Computed values

Formula; System; Theory; Remark; Result
SiF4 adsorbed on freestanding graphene; adsorbed without dissociation, 0.77/nm²; r2SCAN+rVV10; not checked against measurements; adsorption energy (negative if bound) -0.26 eV
Si (elemental silicon); C on a lattice site adjacent to interstitial Co (C_{Si}–Co_{i}), charge 0, spin 1/2, about C2v symmetry, nucleus: Si with 1 C at 1.99 Å, 1 Co at 2.37 Å and 3 Si at 2.44 to 2.46 Å, 2.37 Å from the atom with the most spin, mean of 2 alike; r2SCAN on HSE06 geometries; -; net spin on the atom (in its Voronoi cell) 0.015 electrons
amorphous InGaZnO_x (In/Ga/Zn molar ratio 3/1/1); "H atom (neighbours In at 1.82 Å (which has 4 O), In at 1.99 Å (4 O); nearest O at 2.48 and 2.71 Å) at an O vacancy holding one H (charge +1; as H on metal; the missing O was bonded to 3 In; nearest metals In at 2.1 Å, In at 2.1 Å, In at 2.1 Å, Ga at 3.5 Å and In at 3.8 Å)"; LAK on r2SCAN geometries; "such values missed their lab check, which had only other elements; a learned potential made the glass"; "quadrupole coupling C_Q of ²H 0.067 MHz; field-gradient asymmetry η 0.12"
amorphous SiO2 with 4.1 OH per nm²; "reaction [C5H13O2Si]* + Ru(tmm)(CO)3 → [C5H13O2Si]Ru(tmm)(CO)2* + CO (Ru(tmm)(CO)3 = tricarbonyl(trimethylenemethane)ruthenium) at a full inhibitor layer of trimethoxy(propyl)silane (bound by Si(nPr)(OMe)3 + H* → SiC5H13O2* + CH4O; 2.8 per nm²), 1.45 nm² cell"; r2SCAN+rVV10; "an unconfirmed saddle; one patch of a glass that a learned potential made; the slab has a lower form"; "reacting Ru-O distance at the transition state 2.84 Å; reacting Ru-C distance at the transition state 2.89 Å"
amorphous In-Ga-Zn oxide (In:Ga:Zn = 4:1:1); O atom (neighbours In at 2.05 Å (which has 5 O), In at 2.11 Å (6 O), In at 2.22 Å (6 O)), defect-free, quenched sample 2, 1 eV broadening, energy scale calibrated to ZnO's measured peak; r2SCAN with a full core hole; "such values missed their lab check; a learned potential made the glass"; "onset of the O K-edge absorption (where the cross-section reaches 0.25 Mb) 530.79 eV; centroid of the O K-edge absorption (over 528 to 548 eV) 538.19 eV; peak energy of the O K-edge absorption (1st of 3 peaks) 533.0 eV; peak energy of the O K-edge absorption (2nd of 3 peaks) 539.1 eV; peak energy of the O K-edge absorption (3rd of 3 peaks) 547.1 eV"
gaseous HfMeF⁻; doublet, anion of: fluoro(methyl)hafnium; ωB97X-D3(BJ); -; "Hirshfeld charge on the Hf atom -0.23 e; Hirshfeld charge on the methyl ligand -0.42 e; Hirshfeld charge on the F atom -0.35 e; Hirshfeld spin population on the Hf atom 0.98; Hirshfeld spin population on the methyl ligand 0.02; Hirshfeld spin population on the F atom 0.00"
amorphous InGaZnO_x (In/Ga/Zn molar ratio 2/1/1); "Zn atom (bonded to 4 O; 3.88 Å from the defect) at an O vacancy (charge 0; the missing O was bonded to 4 In; nearest metals In at 1.7 Å, In at 1.9 Å, In at 2.4 Å, In at 2.7 Å and In at 3.6 Å)"; r²SCAN; "such values missed their lab check; a learned potential made the glass"; "quadrupole coupling C_Q of ⁶⁷Zn -14.7 MHz; field-gradient asymmetry η 0.66"
hydroxylated β-Ga2O3 substrate, (010) face, OH site density 5.8 nm^-2 (terminal) and 5.8 nm^-2 (bridging); reaction O-H* + InCp → O-In* + CpH (first ligand exchange), in-plane supercell area 1.37 nm²; rev-vdW-DF2//r2SCAN+rVV10; not checked against measurements; "adsorption energy before reaction (negative if bound) -0.61 eV; reaction energy (from the separated reactants to the separated products) -0.48 eV; reaction energy (from the separated reactants to the separated products, at the best site found) -0.52 eV; reaction energy (from the separated reactants to the adsorbed products, before desorption) -0.84 eV; desorption energy of the gaseous product 0.37 eV"